Simulation summary

According to PET-OMat-S+D3(BJ) (machine-learned potential), MoSSe [#187] (P-6m2 chemical order, 35% hetero-pairs) has a ΔH_f of -0.84 eV/atom.